Simulation summary

crystal & case & theory & remark & average tilt of the tails away from the perpendicular to the surface [°] \\
\hline
pristine (10$\bar{1}$0) face of AlN & ordered monolayer of the thiol C11H24S (R-SH → RS* + H*, R = undecyl, H* on a surface anion), Γ = 4.32 molecules nm⁻², 2/cell & rev-vdW-DF2 & this kind of calculation missed its lab check; such tilts were far too large & 42.5 \\
pristine (110) facet of Ta & ordered monolayer of the alcohol C8H18O (R-OH → RO* + ½ H2, R = octyl), Γ = 5.21 molecules nm⁻², 2/cell & rev-vdW-DF2 & this kind of calculation missed its lab check; such tilts were far too large & 25.5 \\